Calculated properties

r²SCAN+rVV10 gives the reaction (O)2Hf(NEtMe)2* + H2O → (O)2Hf(NEtMe)(OH)* + HNEtMe (co-reactant's ligand exchange; following O-H* + Hf(NEtMe)4 → O-Hf(NEtMe)3* + HNEtMe and then O-H* + O-Hf(NEtMe)3* → (O)2Hf(NEtMe)2* + HNEtMe; the grafted Hf is bonded to two O of the surface) on a-SiO2 with 4.1 OH/nm² (lateral cell area of 1.45 nm²) (remark: one patch of a glass that a learned potential made; the reference surface relaxed to a lower form) a TS distance between the H and N atoms that become bonded of 1.44 Å, a TS distance between the Hf and O atoms that become bonded of 2.36 Å, a R(O-H) in the transition-state geometry, bond broken of 1.13 Å, a R(Hf-N) in the transition-state geometry, bond broken of 2.15 Å and a ν_i(TS), lower bound of 596 cm^-1. PBEsol on r²SCAN+rVV10 geometries predicts that the RP-type layered perovskite Sr3Ti2O7 ((001)-oriented film under +1% biaxial strain, space group I4/mmm, axes of the ideal Ruddlesden-Popper cell with a ≤ b) (remark: not checked against measurements) has a ⟨Z*_aa⟩ of O of -3.03 e, an avg. O Born effective charge (BEC, bb component) of -3.03 e and a ⟨Z*_cc⟩ of O of -2.85 e. a collision-limit estimate on r²SCAN-D4//PBE0-D3(BJ) gives the gas-phase reaction [GaCl2(SH)]2 → 2 GaCl2(SH) (remark: not checked against measurements) a log10 of an upper bound on the high-pressure rate constant in s⁻¹ at 200 °C of 6.3, a log10 of an upper bound on the high-pressure rate constant in s⁻¹ at 300 °C of 8.7 and a log10 of an upper bound on the high-pressure rate constant in s⁻¹ at 400 °C of 10.4. HISS + transition-state theory with r²SCAN prefactors predicts that oxygen vacancy in 3:1:1 amorphous In-Ga-Zn oxide (In:Ga:Zn cation ratio) (N = 168 atoms, sample 5) (remark: a learned potential made the glass; not checked against measurements; corrected for the glass's own relaxation) has an activation energy of the defect's diffusivity at charge +2, 100 to 400 °C of 1.07 eV and a log10 of the Arrhenius prefactor of the diffusivity in cm²/s for charge +2 between 100 and 400 °C of -1.3. ωB97M-V//ωB97X-D3(BJ) predicts that gaseous Sn(vinyl)2 (name: divinyltin) has a Sn 5p character of the excess-electron orbital in the relaxed anion of 81 %, a C 2p character of the excess-electron orbital in the relaxed anion of 18 % and an RMS radius of the excess-electron orbital in the relaxed anion of 2.3 Å. DFT (PBEsol) gives the Σ43 (335)[1-10] symmetric tilt grain boundary in rock-salt TiC (remark: not checked against measurements) a work of separation, W_sep of 5.43 J/m². optB88-vdW//rev-vdW-DF2 gives CH2C adsorbed on Si-terminated tetragonal MoSi2(112) (remark: the same calculation in rev-vdW-DF2 missed its lab check; the surface itself rearranges) a reaction energy of formation from gaseous CH4 and gaseous H2 of 2.02 eV. r2SCAN meta-GGA predicts that an O atom (bonded to 4 In; to 3 In without the defect; 2.52 Å from the defect) at interstitial H (charge -1; as H on metal; nearest metals In at 1.9 Å, In at 2.0 Å, Ga at 3.0 Å, In at 3.1 Å and In at 3.4 Å) in amorphous indium gallium oxide with an atomic In:Ga ratio of 3:1 (remark: not checked against measurements; a learned potential made the glass; usually not the lowest form at this charge; includes a lasting rearrangement of the glass; without the cell's charged background, about 0.2 eV higher per unit of positive charge; with the core hole its sign may differ) has an initial-state O 1s core-level binding energy shift relative to the O average in the defect-free film of -0.02 eV and an initial-state oxygen 1s core-electron binding energy minus that of the same atom without the defect of 0.38 eV. HSEsol predicts that Cu on Sn's site in rutile SnO2 (P42/mnm) (in its lowest form at each charge) (remark: the spin is unsure; the supercell may bias an open shell's anisotropy; not checked against measurements) has a P_min (q = 0), lowest principal value of the elastic dipole tensor P_ij (P > 0 for expansion) of -9.7 eV, a middle principal value of the elastic dipole tensor P_ij at q = 0 (positive = expands the crystal) of -6.7 eV and a maximum eigenvalue of the elastic dipole tensor P_ij for q = 0 (positive = expansive) of -2.3 eV. ωB97M-V//ωB97X-D3(BJ) predicts that the gas-phase dissociative ionization e⁻ + Hf(NMe2)(OH)2 → Hf(NMe2)(OH) + OH⁺ + 2 e⁻ (remark: not checked against measurements) has a thermochemical threshold at 0 K of 18.38 eV. DD-PBE0 gives oxygen vacancy in amorphous indium–zinc oxide (In:Zn atomic ratio 1:3) (average of all samples) (remark: a learned potential made the glass; not checked against measurements; some of its traps are shallow in r2SCAN, and may ionise in a larger cell) a thermodynamic (+2/0) level measured downwards from the conduction band minimum, with the site optimized separately for each charge state of -0.04 eV. B2GP-PLYP-D3(BJ)//ωB97X-D3(BJ) predicts that the gas-phase ion-pair formation e⁻ + WH2F2 → WH2F⁺ + F⁻ + e⁻ (remark: not checked against measurements; a ground state's spin is unsure) has a thermochemical threshold at 0 K of 10.94 eV.